MgPb₂SnS₄ (space group C2/m, #12), at 3 GPa
functional: rMS-RPBEl
cell volume per atom: 23.2 Å³/atom

HgZn₃Te₃S (space group Cm, #8)
functional: Stillinger-Weber (force field)
cell volume per atom: 27.3 Å³/atom

NaIrSe2 (space group R3m)
functional: PET-MAD-S 1.6 (machine-learned potential)
cell volume per atom: 20.8 Å³/atom

FeIrSi₈ (space group Cmmm, #65)
functional: HSE06 hybrid DFT
cell volume per atom: 14.9 Å³/atom